Calculated properties

According to a mean-field microkinetic model on r²SCAN+rVV10//rev-vdW-DF2 (worse than guessing on published processes), thermal ALD of NiSi on Ni/Si-terminated NiSi(010) (axes b < a < c) from NiCl2, then SiCl4, then H2 (doses: 10 Pa for 2 s then 100 Pa for 10 s then 100 Pa for 10 s, with 5 s purges) (remark: this model missed its lab check; growth may be false or begin too cold, as the functionals may put it too far downhill; growth from the precursor alone may be false; saturation is unsure, as dense layers rebuild the surface; self-limited growth, off the film's composition) has a net growth per cycle of nickel at a deposition temperature of 300 °C of 0.38 atoms/nm² and a net growth per cycle of silicon at a deposition temperature of 300 °C of 0.00 atoms/nm².
According to a mean-field microkinetic model on optB88-vdW//rev-vdW-DF2 (worse than guessing on published processes), thermal ALD of Ni on Ni(111) from Ni(dmap)2, then CH3CH(CH3)OH (doses: 10 Pa for 2 s then 100 Pa for 10 s, with 5 s purges, dmap: 1-dimethylamino-2-propoxide) (remark: this model missed its lab check; the model has no sink for the precursor's carbon, so any that stays limits growth; unlimited, CVD-like growth from an endless supply of gas, with solid C favoured; the precursor alone deposits more if its residues can form a compound; not yet steady) has a net growth per cycle of nickel at a deposition temperature of 300 °C of 0.78 atoms/nm².